Crystal & System & Method & Remark & Result \\
\hline
protonation of adsorbed acac by NH$_3$* to form Hacac* and NH$_2$* on Mo(111) & Hacac: acetylacetone (enol), acac: acetylacetonate & harmonic transition-state theory on RPBE//rev-vdW-DF2 & - & common logarithm of the rate constant of the forward reaction in s⁻¹ per site, at 200 °C and unit coverages 0.3; common logarithm of the rate constant of the forward reaction in s⁻¹ per site, at 300 °C and unit coverages 2.3; common logarithm of the rate constant of the forward reaction in s⁻¹ per site, at 400 °C and unit coverages 3.7; log10 of the reverse rate constant in s⁻¹ at 300 °C, per site at unit coverages 7.6 \\
the reaction CHOH* → CH* + OH* on Ru(0001) & - & harmonic transition-state theory on r2SCAN+rVV10//rev-vdW-DF2 & the same calculation in rev-vdW-DF2 missed its lab check on barriers & decadic logarithm of the forward rate coefficient in s⁻¹ at 200 °C 9.8; decadic logarithm of the forward rate coefficient in s⁻¹ at 300 °C 10.5; decadic logarithm of the forward rate coefficient in s⁻¹ at 400 °C 11.0; log10 of the reverse rate constant in s⁻¹ at 300 °C, per site at unit coverages -2.5 \\
surface reaction between RhCl(CO)$_2$* and AlH$_3$* giving AlH$_3$Cl* and Rh(CO)$_2$* on rhodium (111) & - & harmonic transition-state theory on optB88-vdW//rev-vdW-DF2 & the same calculation in rev-vdW-DF2 missed its lab check on barriers & common logarithm of the rate constant of the forward reaction in s⁻¹ per site, at 200 °C and unit coverages 5.6; common logarithm of the rate constant of the forward reaction in s⁻¹ per site, at 300 °C and unit coverages 6.6; common logarithm of the rate constant of the forward reaction in s⁻¹ per site, at 400 °C and unit coverages 7.4; log10 of the reverse rate constant in s⁻¹ at 300 °C, per site at unit coverages 0.0 \\
*HCOOH + *F → *HCOO + *HF on Ir(211) & - & harmonic transition-state theory on r2SCAN+rVV10//rev-vdW-DF2 & the same calculation in rev-vdW-DF2 missed its lab check on barriers; a lower minimum lies just before the saddle; the saddle is mainly another motion than the bond's breaking & common logarithm of the rate constant of the forward reaction in s⁻¹ per site, at 200 °C and unit coverages 12.4; common logarithm of the rate constant of the forward reaction in s⁻¹ per site, at 300 °C and unit coverages 12.4; common logarithm of the rate constant of the forward reaction in s⁻¹ per site, at 400 °C and unit coverages 12.3 \\